Simulation summary

## gaseous (3-aminopropyl)triethoxysilane (APTES), C atom (bonded to 2 H, N and C), isolated molecule
HSE06 ΔSCF on r2SCAN+rVV10 geometries results
C 1s ionization potential (IP, relative to vacuum, aligned to one experimental line): 290.97 eV
C 1s CLS relative to C coordinated to 4 H in an isolated CH4 molecule: 0.13 eV

## the gas-phase dissociative ionization e⁻ + PCl2 → PCl + Cl⁺ + 2 e⁻
CCSD(T)//ωB97X-D3(BJ) results
remark: not checked against measurements
thermochemical reaction threshold ΔE(0 K): 16.13 eV

## tantalum nitride (TaN) [P-6m2], V_Ta–H complex
r2SCAN meta-GGA results
remark: not checked against measurements
log10 of the vacancy concentration per host atom required to trap 50% of the H at 100 °C: -18.8
log10 of the vacancy concentration per host atom required to trap 50% of the H at 400 °C: -10.7
log10 of the vacancy concentration per host atom required to trap 50% of the H at 800 °C: -7.0

## the reaction SiH2Cl2* → SiH2Cl* + Cl* on Si-terminated HfSi(210) (axes b < c < a)
r2SCAN+rVV10//rev-vdW-DF2 results
remark: the same calculation in rev-vdW-DF2 missed its lab check; it probably has a faster way to split
forward barrier E_a,fwd, referenced to the adsorbed reactant: 0.16 eV
apparent activation energy relative to the gas-phase reactant: -1.60 eV

## the gas-phase dissociative ionization e⁻ + Hf(SH)2 → Hf(SH) + SH⁺ + 2 e⁻
PBE0-D3(BJ)//ωB97X-D3(BJ) results
remark: not checked against measurements
thermochemical reaction threshold ΔE(0 K): 14.45 eV

## diamond cubic Si [Fd-3m], W on Si's site, neutral, 2 unpaired electrons
HSE06 (partly with r2SCAN force constants) + T-matrix results
remark: not checked against measurements; leaves out scattering by the defect's spin or reorientation; from a small supercell, whose images affect the defect strongly
resonant frequency of phonon–defect scattering: 2.1 THz

## an isolated pair of neutral Al and Hf atoms, lowest electronic state found, classical scattering by the repulsive part of the potential, by centre-of-mass energy
scalar-relativistic r2SCAN results
remark: not checked against measurements
transport cross-section σ_tr at E = 100 eV: 3.91 Å²
transport cross-section σ_tr at E = 300 eV: 2.32 Å²
transport cross-section σ_tr at E = 1000 eV: 1.18 Å²
transport cross-section σ_tr at E = 3000 eV: 0.597 Å²

## an isolated pair of neutral Cl and Sr atoms, lowest electronic state found, relative to the separate atoms
scalar-relativistic Hartree-Fock results
remark: not checked against measurements
pair interaction energy at an interatomic distance of 1.1 Å: 91.01 eV
pair interaction energy at an interatomic distance of 1.2 Å: 63.01 eV
pair interaction energy at an interatomic distance of 1.3 Å: 44.17 eV
pair interaction energy at an interatomic distance of 1.4 Å: 31.13 eV
pair interaction energy at an interatomic distance of 1.5 Å: 21.42 eV
pair interaction energy at an interatomic distance of 1.6 Å: 14.20 eV

## reaction acac* → CH3C(CH)O* + CH3CO* on Ni/Si-terminated NiSi(111), acac: acetylacetonate
harmonic transition-state theory on r2SCAN+rVV10//rev-vdW-DF2 results
remark: the same calculation in rev-vdW-DF2 missed its lab check on barriers; the barrier may be too low, as DFT didn't follow the whole path
decadic logarithm of the forward rate coefficient in s⁻¹ at 200 °C: 5.2
decadic logarithm of the forward rate coefficient in s⁻¹ at 300 °C: 6.6
decadic logarithm of the forward rate coefficient in s⁻¹ at 400 °C: 7.6
log10 k_b (s⁻¹ per site, unit coverages) at 300 °C: 0.2

## amorphous indium gallium zinc oxide with an atomic ratio of In:Ga:Zn = 1:1:2, O atom (bonded to 2 Ga and 1 Zn; to 1 In, 1 Ga and 2 Zn without the defect; 1.58 Å from the defect) at an O vacancy (charge +2; the missing O was bonded to 2 Ga and 1 Zn; nearest metals Ga at 1.7 Å, Zn at 1.9 Å, Ga at 1.9 Å, Zn at 3.3 Å and In at 3.3 Å)
r2SCAN meta-GGA results
remark: not checked against measurements; a learned potential made the glass; the structure isn't a minimum in HSE06; includes a lasting rearrangement of the glass; without the cell's charged background, about 0.2 eV higher per unit of positive charge; with the core hole its sign may differ
O 1s binding energy shift in the initial-state approximation, relative to the O mean in the pristine film: 0.26 eV
initial-state chemical shift of the O 1s XPS binding energy from the same atom's defect-free value: 0.00 eV

## Sn-doped anatase TiO2 (1 Sn replacing Ti per 8 f.u.), (101) film at +2% biaxial strain, space group Cm, the ideal anatase cell's axes, single domain at 0 K and fixed strain
DFT (PBEsol) results
remark: the same calculation in r2SCAN+rVV10 missed its lab check
secant permittivity along the film normal between ±1 MV/cm: 46.1
induced out-of-plane polarisation at a field of 1 MV/cm, in the stiffer sense: 3.96 μC cm⁻²
stored energy density at an out-of-plane field of 1 MV/cm in the stiffer direction: 1.96 J/cm³

## near-interface O vacancy in SiO2/Si3N4, 2-coordinated site (all Si) in amorphous SiO2, 0.4 Å away from interface 1
HSE06 hybrid DFT results
remark: one site in one model; a metastable level; not converged with the cell's size; this method missed its lab check; includes rebonding
unrelaxed trap level (+2 → +1, initial-state geometry) above the valence band top of amorphous Si3N4: 3.20 eV
reorganisation energy released in charge state +1 after vertical charge transition from +2: 3.01 eV
1D configuration coordinate offset ΔQ, charge states +2/+1: 10.6 amu^½ Å